{"formula": "N_O defect near the interface between amorphous HfO₂ and the amorphous In₃GaZn₂O₈ beneath it", "case": "site in the amorphous In₃GaZn₂O₈ film, 2.6 Å off interface 1, bonds to 3 indium and 1 zinc", "xc": "HSE06", "remark": "one site in one model; a metastable level; the glass itself may hold the carrier; includes a wider rearrangement of the stack; not converged with the cell's size; its depth differs with its charge; this method missed its lab check; includes rebonding", "E − EV of amorphous In₃GaZn₂O₈ for the vertical +2 → +3 transition [eV]": -0.21, "relaxation energy after the vertical transition from charge +2 to +3 [eV]": 2.41, "ΔQ between the relaxed geometries of charge states +3 and +2 [amu^½ Å]": 27.6}